Computed values

Within HSE, the vacancy–In complex (V_Ga–In_Ga) in wurtzite GaN (P63mc) (charge -2, spin 1/2, about Cs symmetry, nucleus: Ga with 4 N at 1.85 to 1.99 Å, 3.84 Å from the atom with the most spin, mean of 2 alike) is found to have a quadrupole coupling eQVzz/h of ⁶⁹Ga of -31.4 MHz, a field-gradient asymmetry η of 0.13, a net spin on the atom (in its Voronoi cell) of -0.001 electrons and a net p spin on the atom (in its PAW sphere) of -0.001 electrons.